{"compound": "TiHf2NbO8", "space_group": "Pmm2, No. 25", "system": "neutral vacancy on the O sublattice (site 6 of 8), 24-atom cell", "method": "HSE", "density of states within about 0.4 eV of the Fermi level [states/eV per atom]": 0.151}
{"compound": "ZrPt2Se5Te", "space_group": "Cm, No. 8", "system": "two-dimensional crystal, 3 layers", "method": "r²SCAN+D3(BJ)", "remark": "doubtful", "electron affinity [eV]": 4.5}
{"compound": "ordered K1.25Na0.75O", "space_group": "Imm2, No. 44", "method": "DFT-LDA", "remark": "doubtful: it includes the strain energy of another functional's geometry", "formation energy [eV/atom]": -1.4}
{"compound": "Zn2NI (100) surface", "space_group": "Pnma, No. 62", "system": "9.5 Å film", "method": "r²SCAN+D3(BJ)-ATM", "computed smallest direct gap [eV]": 1.727}
{"compound": "InSn2Se4", "space_group": "I-42d, No. 122", "system": "neutral vacancy on the In sublattice, 28-atom cell", "method": "r²SCAN", "density of states within about 0.4 eV of the Fermi level [states/eV per atom]": 0.240}
{"compound": "Zr3GeO8", "space_group": "I-42m, No. 121", "system": "As replacing Ge, 1 in 4", "method": "HSE", "substitution energy [eV]": 3.4}
{"compound": "calcium hexafluorozirconate", "space_group": "Cmme, No. 67", "system": "neutral vacancy on the Ca sublattice, 32-atom cell, from the pure elements", "method": "BEEF-vdW", "remark": "doubtful: it includes the strain energy of another functional's geometry", "formation energy [eV]": 13.9}
{"compound": "Ag2ZrCl6 (0001) surface", "space_group": "R-3, No. 148", "system": "11.7 Å film", "method": "TASK", "ionization energy [eV]": 7.3}
{"compound": "ZrCo4P2", "space_group": "P4_2/mnm, No. 136", "method": "PBEsol+DMFT", "largest lasting moment of a d shell in the paramagnet [μB]": 0.239, "largest instantaneous moment of a d shell [μB]": 1.415}
{"compound": "BaCuSi", "space_group": "P213", "system": "neutral Si vacancy, 24-atom cell, from the pure elements", "method": "r²SCAN+SOC", "remark": "doubtful: it includes the strain energy of another functional's geometry", "formation energy [eV]": 1.3}
{"compound": "Y8Si5As", "space_group": "I-4, No. 82", "system": "neutral As antisite on the Si site (site 1 of 2), 28-atom cell", "method": "HSE", "density of states within about 0.4 eV of the Fermi level [states/eV per atom]": 0.583}
{"compound": "YScAu2Ge2 (11-20) surface", "space_group": "P3m1, No. 156", "system": "8.7 Å film", "method": "GGA-PBEsol", "density of states within about 0.2 eV of the Fermi level [states/eV per atom]": 0.436}